Formula  Space group  Case  Theory  Remark  Result
Si dangling bond backed by two O and one Si near the SiO2/Si(001) interface (model 2)  -  0.9 Å into the amorphous SiO2 from interface 1, total charge 0, reaction: Si-H → bare Si + H on a nearby anion  r2SCAN + harmonic transition-state theory  one path at one site in one model; a route with other bond changes is lower; only H's modes are counted; no tunnelling; the same calculation in HSE06 missed its lab check  forward H/D kinetic isotope effect at 125 °C 2.1; forward H/D kinetic isotope effect at 400 °C 1.7; k_H/k_D for the reverse reaction at 125 °C 4.0; k_H/k_D for the reverse reaction at 400 °C 2.5
pristine Mo(110)  -  Ti atom (in ClTi; bonded to Cl, and to 4 Mo of the surface) of the adsorbed product of the step TiCl2* → TiCl* + Cl* (earlier: TiCl4 dissociates at its bond to Cl, then the fragment gives Cl to the face), coverage 0.89 per nm²  r2SCAN on r2SCAN+rVV10 geometries  the product may have lower forms  Bader effective charge of titanium in the ground state 1.01 e; net Bader charge of the core-ionized titanium atom, core-hole charge included 0.68 e; number of electrons gained by the adsorbate on core-hole formation from Bader analysis, which overestimates the charge transfer 1.30
monoclinic (P21/c) ZrO2 with Ga on 6.25% of the cation sites and Ta on 6.25% of the cation sites  -  stress-free, one quasi-random Zr28Ga2Ta2O64 cell  DFT-LDA  -  average clamped static dielectric constant 20.1; smallest eigenvalue of the static ε_r tensor at zero strain change 16.5; intermediate principal value of the clamped static dielectric tensor 21.0; highest principal static relative permittivity at constant strain 22.7
gas-phase reaction Ir(thd)3 → Ir(thd)2 + thd  -  thd: 2,2,6,6-tetramethyl-3,5-heptanedionato  PBE0-D3(BJ)  not checked against measurements  bond dissociation enthalpy, ΔH_298 330.5 kJ/mol; ΔS of reaction at T = 298 K and p = 1 bar 258 J/(mol K)
a-HfO2 with a surface OH coverage of 6.7 per nm²  -  reaction AlMe2(OiPr) → AlMe(OiPr)* + Me* (AlMe2(OiPr) = isopropoxodimethylaluminium), 1.19 nm² cell  optB88-vdW//r2SCAN+rVV10  r2SCAN+rVV10 missed its lab check on barriers; includes a rearrangement of the surface; one patch of a glass that a learned potential made  E_TS − E_IS, with the adsorbed state as initial state (IS) 0.91 eV
amorphous indium gallium zinc oxide with an atomic ratio of In:Ga:Zn = 1:3:2  -  Zn atom (bonded to 4 O; 2.98 Å from the defect) at an O vacancy holding two H (charge +2; as one H on metal and a hydroxyl; the missing O was bonded to 2 Ga and 1 Zn; nearest metals Ga at 1.7 Å, Zn at 1.9 Å, Ga at 2.5 Å, Ga at 3.1 Å and In at 3.5 Å)  HSE06 on r2SCAN geometries  such values missed their lab check; a learned potential made the glass  QCC C_Q for Zn-67 -28.5 MHz
(10-10)-plane 180° domain wall of wz-Zn0.833Cd0.167O  -  the zigzag inversion boundary IDB*, one random arrangement of 216 sites  r2SCAN+rVV10  not checked against measurements  domain wall formation energy (DWE) 165 mJ/m²; mean energy barrier for one-step propagation of a planar domain wall 237 mJ/m²
Ti(HBr)(NH2)Br3 adsorbed on N/Ti-terminated TiN(100)  -  -  rev-vdW-DF2  a bond is so stretched that an adsorbate may be little more than its pieces; some starts fell apart, so it may be short-lived  nearest-neighbour Ti_ads–N_surf distance 1.98 angstrom; minimum Ti-Ti bond length between adsorbate and surface 2.96 angstrom; nearest-neighbour Br_ads–Ti_surf distance 2.67 angstrom; nearest-neighbour N_ads–Ti_surf distance 2.15 angstrom; Br–H bond distance in the adsorbate 1.44 angstrom; longest intra-adsorbate Ti-Br bond length 2.58 angstrom
otherwise hydrogen-terminated 4H-SiC(000-1) surface with steps one bilayer high  -  reaction SiH2(g) → SiH2* (addition to dangling bonds; the Si atom bridges the two sites) at two neighbouring atoms of a step's edge (bare Si and bare Si), 2.62 nm² cell  ωB97M-V//r2SCAN+rVV10  not checked against measurements; a structure isn't fully relaxed; its electronic state is in doubt; one of the step's bonds has already formed  adsorption energy before reaction, E(adsorbed) − E(separated) -2.53 eV
rutile GeO2  #136  C substituting for O, neutral, 1e20 defects/cm³  HSE06 (partly with r2SCAN force constants) + T-matrix and Boltzmann transport  the same calculation in r2SCAN missed its lab check; the change in the bonds probably reaches beyond the atoms calculated  mean phonon-defect scattering rate at 1.5 THz (mass perturbation only) 0.00044 ns⁻¹; mean phonon-defect scattering rate at 2 THz (mass perturbation only) 0.0013 ns⁻¹; mean phonon-defect scattering rate at 3 THz (mass perturbation only) 0.0061 ns⁻¹; mean phonon-defect scattering rate at 4 THz (mass perturbation only) 0.017 ns⁻¹; mean phonon-defect scattering rate at 6 THz (mass perturbation only) 0.097 ns⁻¹; mean phonon-defect scattering rate at 8 THz (mass perturbation only) 0.72 ns⁻¹
isolated system of one neutral argon atom and one neutral cadmium atom  -  lowest electronic state found, the interaction energy over the bare nuclei's repulsion  scalar-relativistic r2SCAN  not checked against measurements  screening function Φ(R = 3.5 Å) 7.44e-06
α-quartz SiO2  P3221  Ge on Si's site next to interstitial H, charge 0, spin 1/2, about C1 symmetry, nucleus: Si with 4 O at 1.60 to 1.61 Å, 3.21 Å from the atom with the most spin  HSE06 hybrid DFT  this charge is never the stable one  local spin population from Voronoi analysis 0.006 electrons; s-projected spin magnetization within the atom's PAW sphere 0.002 electrons; spin-up minus spin-down p occupation in the atom's PAW sphere 0.003 electrons; N_d↑ − N_d↓ in the atom's PAW sphere 0.002 electrons
polar orthorhombic Hf0.5Zr0.5O2 (space group 29) with a cation-site Sn fraction of 6.25%  -  stress-free, one quasi-random Hf15Zr15Sn2O64 cell, uniform polarization reversal with the polar and spacer layers swapping roles  DFT-LDA  not checked against measurements; another path to the same state is lower  ferroelectric switching barrier 119.5 meV per formula unit
fluorinated m-ZrO2(-111) with 18.0 F/nm²  -  reaction ZrCl2* + F* + SiCl4(g) → ZrCl3* + SiFCl3(g) at a top Zr atom (originally bonded to already come out onto the surface, 6.4 Å from its site, and has 6 F), in a rebuilt form of the surface, 1.33 nm² cell  ωB97M-V//r2SCAN+rVV10  not checked against measurements; the surface has many rebuilt forms, and lower ones may exist; the surface is metastable, as it has a lower form  ΔE_rxn for the ligand-uptake step -0.26 eV
isolated system of one neutral magnesium atom and one neutral antimony atom  -  lowest electronic state found, head-on collision, by centre-of-mass energy  scalar-relativistic CCSD(T)  not checked against measurements  turning-point distance for a collision energy of 1000 eV 0.527 angstrom
Si(111), with one H on each top Si atom  -  ordered monolayer of the alkyne C6H10 (Si-H* + R-C≡CH → Si-CH=CHR*, R = butyl), 5.21 molecules per nm², 2 per cell  rev-vdW-DF2  this kind of calculation missed its lab check  height of the monolayer's topmost atom above that of the uncoated surface, excluding hydrogen atoms 6.7 angstrom
La-doped HfO2/SiO2 on Si(001)  -  Si atom (bonded to 4 O at 1.61 to 1.63 Å; 2.2 Å into the amorphous SiO2 from the SiO2/HfO2 interface nearest the channel's upper face) in a stack  HSE06 ΔSCF  atoms' shifts narrowly missed their lab check; one small model of the interface; the frozen core made Si's shifts 12% too large in test molecules; includes this model's interface dipole  Si 2p core-electron binding energy shift (ΔCEBE), with the average inside the silicon set to zero 3.49 eV
the reaction Ta(N(CH3)2)4N* + H* → Ta(N(CH3)2)3N* + HN(CH3)2* on N-terminated ε-TaN(10-11)  -  -  r2SCAN+rVV10//rev-vdW-DF2  this method puts whole depositions too far uphill  ΔE of reaction with adsorbates at infinite separation -0.84 eV
aqueous reaction of HF2⁻ and NH4⁺ with Si(NH2)3-NH2 (a model cluster for Si3N4) that breaks the Si–N bond  -  3 further explicit waters, etchant at 1 mol/L, its parts already together, associative path  LC-ωPBE-D3(BJ)/SMD//B3LYP-D4  this method missed its lab check; the change with temperature is unreliable; ωB97M-V's Si-N barriers are far below those from measured etch rates  decadic logarithm of the Eyring–Polanyi rate per bond in s⁻¹ at 80 °C with the pre-formed etchant complex at 1 mol dm⁻³ 7.9
SiMe3(NMe2) adsorbed on a free monolayer of MoS2, with one top S in 16 missing  -  coverage 0.72 per nm², intact  r2SCAN+rVV10  -  surface preparation energy (distortion to the adsorption geometry) 0.00 eV; adsorbate contribution to the deformation energy 0.02 eV; interaction energy of the deformed adsorbate and surface -0.63 eV; nonlocal dispersion contribution to the adsorption energy -0.45 eV
Ta at the Σ7 (0001) twist grain boundary in hcp Ru  -  0.75 solute atoms per nm²  DFT (PBEsol)  the same calculation in r2SCAN missed its lab check  strongest-binding-site segregation energy, relative to the most stable site in bulk Ru (negative if bound) -0.35 eV
the gas-phase reaction GaCl3(py) → GaCl3 + pyridine  -  py: pyridine  ωB97M-V//PBE0-D3(BJ)  this method missed its lab check  bond dissociation enthalpy, ΔH_298 143.2 kJ/mol; Gibbs energy change on reaction at 298 K and 1 bar 98 kJ/mol; Gibbs energy change on reaction at 500 K and 1 bar 65 kJ/mol; Gibbs energy change on reaction at 700 K and 1 bar 33 kJ/mol
alpha-Al2O3  #167  complex formed by F substituting for O and H at an interstitial site, in its lowest form at each charge  DD-r2SCAN  not checked against measurements  algebraically smallest eigenvalue of P_ij, the elastic dipole tensor, in the -2 charge state with E_F at the valence-band edge (positive if the crystal expands) 3.0 eV; intermediate principal value of the force dipole tensor (elastic dipole, positive for dilation of the crystal) in the -2 charge state, E_F at the valence band top 25.2 eV; most positive principal value of the elastic dipole tensor for charge state -2, Fermi level pinned at the VBM (positive for an expansive defect) 47.3 eV
SiO2 on 4H-SiC(1-100)  -  added F atom (bonded to 1 Si at 1.59 Å; 1.2 Å into the amorphous SiO2 from the interface) at a Si dangling bond (backed by three C) with added F (charge 0; 0.5 Å into the amorphous SiO2 from the interface) in a stack  r2SCAN ΔSCF on HSE06 geometries  atoms' shifts narrowly missed their lab check; one small model of the interface  F 1s binding energy relative to the 4H-SiC valence band maximum, calibrated to one measured line 684.66 eV
aqueous silicon–hydrogen bond oxidation in the Si(SiH3)3–H cluster model of Si with H2O2 as the oxidizer  -  3 further explicit waters, etchant at 1 mol/L, an alternative to the lowest path found, one-step oxidation  DLPNO-CCSD(T)/CBS//B3LYP-D4 plus ωB97M-V/SMD solvation  this method missed its lab check; a closed shell was kept, though an open one is lower  effective activation Gibbs energy at 25 °C (maximum rise above the lowest preceding minimum, reactants included) 149.5 kJ/mol
amorphous indium gallium zinc oxide with an atomic ratio of In:Ga:Zn = 1:2:1  -  O atom (bonded to 1 In, 1 Ga and 1 Zn; 2.87 Å from the defect) at an O vacancy (charge 0; the missing O was bonded to 3 Ga; nearest metals Ga at 1.6 Å, Ga at 1.6 Å, Ga at 2.4 Å, Ga at 3.2 Å and Zn at 3.4 Å)  LAK on r2SCAN geometries  such values missed their lab check; a learned potential made the glass  C_Q(¹⁷O) 4.42 MHz
substrate-free film of 6 cation layers cut parallel to (10-10) from a wurtzite-type GaN crystal (P63mc)  -  at +2% biaxial strain, bare  r2SCAN+rVV10  not checked against measurements  mean d(M–N_3c) at the surface 1.86 angstrom; mean QTAIM charge of surface N with 3 nearest-neighbour cations -1.56 e; mean d(M–N_4c) at the surface 1.95 angstrom; mean QTAIM charge of surface N with 4 nearest-neighbour cations -1.60 e
gaseous WCl3  -  name: tungsten trichloride  B2GP-PLYP-D3(BJ)//ωB97X-D3(BJ)  the doublet is spin-contaminated, so the true gap may differ much  doublet-state electronic energy with respect to the quartet state 0.52 eV
a-TiO2 with a surface OH coverage of 4.1 per nm²  -  reaction [C2H5O]* + MoO2Cl2 → Cl* + [C2H5O]MoO2Cl at a full inhibitor layer of ethanol (bound by EtOH + OH* → C2H5O* + H2O; 4.1 per nm²), less one molecule per cell,, 1.46 nm² cell  HSE06-D3(BJ)//r2SCAN+rVV10  not checked against measurements; one patch of a glass that a learned potential made  overall reaction energy, separated reactants to separated products -0.01 eV
gaseous Al(N(CH3)2)F2  -  -  PBE0-D3(BJ)  -  distance from the Al center to the coordinated N atom 1.748 angstrom; distance from the Al center to the coordinated F atom 1.642 angstrom; IAO charge on the central Al 1.59 e; QTAIM charge on the central Al atom 2.52 e
tetragonal (P42/nmc) Hf0.5Zr0.5O2 with Ga on 3.12% of the cation sites, Sc on 3.12% of the cation sites and compensating vacancies on 1.56% of the O sites  -  stress-free, one quasi-random Hf15Zr15GaScO63 cell  DFT (PBEsol)  the same calculation in r2SCAN+rVV10 missed its lab check  ΔE relative to the polar Pca2_1 phase 21.5 meV per formula unit
amorphous In-Ga-Zn oxide (In:Ga:Zn = 1:3:6)  -  Zn atom (bonded to 4 O; 3.28 Å from the defect) at an O vacancy holding one H (charge +1; as H on metal; the missing O was bonded to 1 Ga and 3 Zn; nearest metals Zn at 1.8 Å, Zn at 1.9 Å, Zn at 2.3 Å, Ga at 2.8 Å and Zn at 3.3 Å)  HSE06 on r2SCAN geometries  such values missed their lab check; a learned potential made the glass  QCC C_Q for Zn-67 -16.4 MHz